DFT results

With PBE0-D3(BJ)//ωB97X-D3(BJ), we obtain for the gas-phase dissociative ionization e⁻ + MoCl5(NHMe2) → MoCl5⁺ + HNMe2 + 2 e⁻ (remark: not checked against measurements) a thermochemical threshold at 0 K of 10.32 eV.
Calculations on the gas-phase ion-pair formation e⁻ + Si(NH2)(OMe)3 → Si(OMe)3⁺ + NH2⁻ + e⁻ with PBE0-D3(BJ)//ωB97X-D3(BJ) (remark: not checked against measurements) yield a thermochemical threshold at 0 K of 10.36 eV.
With r2SCAN-D4//ωB97X-D3(BJ), we obtain for the gas-phase ion-pair dissociation e⁻ + YCl$_{3}$(OH$_{2}$) → YCl$_{2}$(OH$_{2}$)⁺ + Cl⁻ + e⁻ (remark: not checked against measurements) a thermochemical threshold at 0 K of 7.66 eV.
With CCSD(T)//ωB97X-D3(BJ), we obtain for the gas-phase ion-pair formation e⁻ + GeH3(CF3) → GeH2(CF3)⁺ + H⁻ + e⁻ (remark: not checked against measurements) a thermochemical threshold at 0 K of 11.37 eV.
Calculations on the gas-phase dissociative ionization e⁻ + Te(iPr)F → Te(iPr)⁺ + F + 2 e⁻ with r2SCAN-D4//ωB97X-D3(BJ) (remark: not checked against measurements) yield a thermochemical threshold at 0 K of 11.60 eV.
With r2SCAN-D4//ωB97X-D3(BJ), we obtain for the gas-phase dipolar dissociation SiCl$_{3}$(OCH$_{2}$CF$_{3}$) + e⁻ → SiCl$_{3}$⁻ + OCH$_{2}$CF$_{3}$⁺ (rearranged) + e⁻ (remark: not checked against measurements) a thermochemical threshold at 0 K of 9.92 eV.
Calculations on the gas-phase dissociative electron attachment e⁻ + GeMeI3 → GeI3⁻ + CH3 with B2GP-PLYP-D3(BJ)//ωB97X-D3(BJ) (remark: not checked against measurements) yield a thermochemical threshold at 0 K of -0.76 eV.
With r2SCAN-D4//ωB97X-D3(BJ), we obtain for the gas-phase dissociative ionization e⁻ + Sb(iPr)Cl2 → Sb(iPr)Cl⁺ + Cl + 2 e⁻ (remark: not checked against measurements) a thermochemical threshold at 0 K of 11.18 eV.
With B2GP-PLYP-D3(BJ)//ωB97X-D3(BJ), we obtain for the gas-phase dissociative ionization e⁻ + Co(CO)(NO)(N2) → Co(CO)(N2)⁺ + NO + 2 e⁻ (remark: not checked against measurements) a thermochemical threshold at 0 K of 8.02 eV.
Calculations on Cl⁻ formation from gaseous SnHCl$_{2}$ by electron-induced ion-pair dissociation, leaving a rearranged SnHCl⁺ fragment with PBE0-D3(BJ)//ωB97X-D3(BJ) (remark: not checked against measurements) yield a thermochemical threshold at 0 K of 7.50 eV.
Calculations on the gas-phase dissociative electron attachment e⁻ + AlMe3(OH2) → AlMe2(OH2)⁻ (as loosely held pieces) + CH3 with CCSD(T)//ωB97X-D3(BJ) (remark: not checked against measurements) yield a thermochemical threshold at 0 K of 2.81 eV.
Calculations on the gas-phase dissociative ionization e⁻ + AlH2(iPr) → AlH2⁺ + iPr + 2 e⁻ with ωB97M-V//ωB97X-D3(BJ) (remark: not checked against measurements) yield a thermochemical threshold at 0 K of 10.05 eV.
Calculations on the gas-phase ion-pair formation e⁻ + TiCl3(NHMe) → TiCl2(NHMe)⁺ + Cl⁻ + e⁻ with r2SCAN-D4//ωB97X-D3(BJ) (remark: not checked against measurements) yield a thermochemical threshold at 0 K of 8.32 eV.
With CCSD(T)//ωB97X-D3(BJ), we obtain for the gas-phase ion-pair dissociation e⁻ + FeO(OH)$_{2}$ → Fe(OH)$_{2}$⁺ + O⁻ + e⁻ (remark: not checked against measurements; some of this molecule's thresholds have a large triples correction) a thermochemical threshold at 0 K of 10.59 eV.
With ωB97M-V//ωB97X-D3(BJ), we obtain for e + TiCl$_{3}$(NC$_{4}$H$_{8}$) → Cl + TiCl$_{2}$(NC$_{4}$H$_{8}$)+ + 2e (dissociative ionization, gas phase) (ligand: pyrrolidino) (remark: not checked against measurements) a thermochemical threshold at 0 K of 11.57 eV.
With B2GP-PLYP-D3(BJ)//ωB97X-D3(BJ), we obtain for the gas-phase dissociative ionization e⁻ + MgCl(SMe) → Mg(SMe) + Cl⁺ + 2 e⁻ (remark: not checked against measurements) a thermochemical threshold at 0 K of 17.58 eV.
With r2SCAN-D4//ωB97X-D3(BJ), we obtain for the gas-phase dissociative ionization e⁻ + AlHFCl → AlFCl + H⁺ + 2 e⁻ (remark: not checked against measurements) a thermochemical threshold at 0 K of 17.03 eV.
Calculations on the gas-phase dissociative electron attachment e⁻ + Zn(SiMe3) → Zn + SiMe3⁻ with ωB97M-V//ωB97X-D3(BJ) (remark: not checked against measurements) yield a thermochemical threshold at 0 K of -0.32 eV.
Calculations on the gas-phase dissociative ionization e⁻ + MoO2Cl(NEtMe) → MoO2(NEtMe) + Cl⁺ + 2 e⁻ with r2SCAN-D4//ωB97X-D3(BJ) (remark: not checked against measurements) yield a thermochemical threshold at 0 K of 17.49 eV.
Calculations on dissociative electron ionisation of an isolated V(O)H molecule giving neutral VH, O⁺ and 2 outgoing electrons with ωB97M-V//ωB97X-D3(BJ) (remark: not checked against measurements) yield a thermochemical threshold at 0 K of 19.95 eV.
With B2GP-PLYP-D3(BJ)//ωB97X-D3(BJ), we obtain for the gas-phase ion-pair dissociation e⁻ + SiHFCl → SiHF⁺ + Cl⁻ + e⁻ (remark: not checked against measurements) a thermochemical threshold at 0 K of 9.22 eV.
Calculations on the gas-phase ion-pair formation e⁻ + BMe2(O2CH) → BMe(O2CH)⁺ + CH3⁻ + e⁻ with B2GP-PLYP-D3(BJ)//ωB97X-D3(BJ) (remark: not checked against measurements) yield a thermochemical threshold at 0 K of 10.55 eV.
Calculations on the gas-phase dissociative ionization e⁻ + WO2(NH2) → WO2⁺ + NH2 + 2 e⁻ with B2GP-PLYP-D3(BJ)//ωB97X-D3(BJ) (remark: not checked against measurements) yield a thermochemical threshold at 0 K of 13.24 eV.
Calculations on the gas-phase dissociative electron attachment e⁻ + RhCp(CO)(OH2) → Rh(CO)(OH2)⁻ + Cp with ωB97M-V//ωB97X-D3(BJ) (remark: not checked against measurements) yield a thermochemical threshold at 0 K of 1.96 eV.